Computed values

Q: What does r2SCAN give for Ge4S2SeTe (Cm) (remark: doubtful: it relaxed to a cell whose proportions differ from the given one's by over 8%)?
A: The cell volume per atom is 24.2 Å^3/atom.

Task: estimate the LDA result for SrTiF5 (C2/c) (at 6 GPa).
Answer: cell volume per atom 11.6 Å^3/atom

Q: What does HSE06 give for SrPb4SeS4 (Imm2)?
A: The cell volume per atom is 27.4 Å^3/atom.

Q: What does GAM give for CuCdAlTe3 (Cm)?
A: The cell volume per atom is 32.6 Å^3/atom.

Task: estimate the CHGNet 0.3.0 (machine-learned potential) result for HP-LaPdSn.
Answer: cell volume per atom 24.7 Å^3/atom

Task: estimate the rSCAN result for YTi2 (R-3m).
Answer: cell volume per atom 21.6 Å^3/atom

Q: What does LDA give for Mo2AuC (P6_3/mmc)?
A: The cell volume per atom is 13.5 Å^3/atom.

Q: What does CHGNet 0.3.0+D3(BJ) (machine-learned potential) give for K2Ba2BiSb (P-4m2) (-1.5% biaxial strain in the (100) plane)?
A: The cell volume per atom is 45.8 Å^3/atom.

Q: What does HSE06 give for Be5NbO6 (C2/m)?
A: The cell volume per atom is 7.9 Å^3/atom.

Task: estimate the r2SCAN+D3(BJ) result for GeGaAsSe (P3m1).
Answer: cell volume per atom 24.4 Å^3/atom

Q: What does MACE-MPA-0 (machine-learned potential) give for YPd (Cmcm)?
A: The cell volume per atom is 22.9 Å^3/atom.

Task: estimate the r2SCAN result for SrMg2Ag4 (I4/mmm).
Answer: cell volume per atom 21.3 Å^3/atom

Q: What does N12 give for Sc3N2 (R-3m)?
A: The cell volume per atom is 13.8 Å^3/atom.

Q: What does PET-MAD-S 1.6+D3(BJ) (machine-learned potential) give for YAsS2 (Cm)?
A: The cell volume per atom is 26.7 Å^3/atom.

Task: estimate the HSE06 result for Mo2GeN (P63/mmc).
Answer: cell volume per atom 12.5 Å^3/atom

Q: What does LDA give for VMnGa (I4mm) (-0.75% uniaxial strain along [001])?
A: The cell volume per atom is 11.9 Å^3/atom.